Calculated properties

* ordered Sc0.2In0.8N [Cm], neutral N self-interstitial, periodic cell with 30 atoms: HSE06 hybrid DFT calculated energy gap between occupied and unoccupied states 0.740 eV, total magnetic moment per cell 1 Bohr magnetons, largest local magnetic moment (spin contribution) 0.312 Bohr magnetons
* HgDy [Pm-3m], (110) slab, thickness t = 7.8 Å: DFT (PBEsol) N(E) within ~0.2 eV of E_F 4.161 states/eV per atom, spin polarization near the Fermi level -77.56 %, largest local magnetic moment (spin contribution) 4.584 Bohr magnetons
* MgSr2Ba [C2/m], neutral Sr-on-Ba antisite defect, periodic cell with 32 atoms: HSE06 hybrid DFT N(E) within ~0.4 eV of E_F 0.965 states/eV per atom
* CaSrBa4O6 [C2/m]: MACE-MPA-0 (machine-learned potential) ΔE_f -2.66 eV per atom